Calculated properties

r2SCAN gives HfNbN (space group P4/nmm) a density of states at the Fermi energy of 0.49 per eV per atom.
r2SCAN predicts that Mg$_{5}$Ga$_{3}$ (space group Cmmm, No. 65) has an imaginary part of the interband dielectric function at 0.5 eV of 110, an imaginary part of the interband dielectric function at 0.75 eV of 75, an imaginary part of the interband dielectric function at 1 eV of 65, an imaginary part of the interband dielectric function at 1.25 eV of 55, an imaginary part of the interband dielectric function at 1.5 eV of 36 and an imaginary part of the interband dielectric function at 2 eV of 26.
r2SCAN+rVV10 gives Cs$_{6}$Au$_{2}$IBr$_{3}$ (space group C2/m, No. 12) a formation energy of -1.37 eV atom⁻¹.
r2SCAN gives Ba$_{2}$Co$_{5}$P$_{4}$ (space group C2/m, No. 12) a density of states at the Fermi energy of 0.46 per eV per atom.
r2SCAN gives Ca$_{3}$Ga$_{2}$Ge$_{2}$ (space group Immm, No. 71) a plasma frequency of 2.73 eV, an RMS Fermi velocity of 5.42 ×10⁵ m/s, a figure of merit ρ$_{0λ}$ of 36.9 ×10⁻¹⁶ Ω m², a smallest principal plasma frequency of 1.25 eV, a largest principal value of ω$_{p}$ of 3.28 eV and a ρ$_{0λ}$ along the best axis of 22.8 ×10⁻¹⁶ Ω m².
r2SCAN+rVV10 gives Rb2PtI4 (space group I4/mmm) a calculated band gap E$_{g}$ of 1.60 eV.
r2SCAN predicts that SrRhO$_{3}$ (space group I4/mcm, No. 140) has a main component V$_{zz}$ of the EFG tensor at Sr of -8.63 ×10²¹ V/m², a quadrupole asymmetry parameter for strontium of 0.00, a Sr quadrupolar coupling constant C$_{Q}$ (absolute value) of 63.7 MHz, a highest ν$_{NQR}$(Sr) of 10.6 MHz, a main component V$_{zz}$ of the EFG tensor at Rh of 10.2 ×10²¹ V/m² and a quadrupole asymmetry parameter for rhodium of 0.00.
r2SCAN predicts that TaV$_{4}$W (space group F$\bar{4}$3m, No. 216) has an unscreened Drude plasma energy of 3.48 eV, a lowest-energy plasmon of 12.88 eV, a solar-weighted absorptance of an optically thick sample of 39 %, a VLT (10 nm film) of 10 % and an absorptive part ε$_{2}$ of the interband dielectric function averaged from 800 to 2500 nm of 37.
r2SCAN shifted to the HSE06 gap predicts that Rb$_{3}$KOs$_{2}$O$_{8}$ (space group P$\bar{3}$m1, No. 164) has a RI at 589 nm (polarization ⊥ c) of 1.86 and a refractive index along the c axis at 589 nm of 1.91.
r2SCAN+rVV10 gives CsCuOsBr6 (space group P312) a nearest-neighbour Os–Br distance of 2.49 angstrom, a nearest-neighbour Cu–Br distance of 2.59 angstrom and a nearest-neighbour Cs–Br distance of 3.55 angstrom.
r2SCAN+rVV10 gives C17H13AgClN3O4S (space group P-1) a band gap pressure coefficient of -66.1 meV/GPa, a calculated band gap volume deformation potential of 1.17 eV, a calculated logarithmic volume derivative of the minimum direct bandgap of 1.08 eV and a bulk modulus of 17.6 GPa.
r2SCAN predicts that Hf2BiAs (space group P63/mmc) has a real part ε$_{1}$ of the complex permittivity for 633 nm light of 6.9 and an optical dielectric constant (imaginary part, 633 nm) of 14.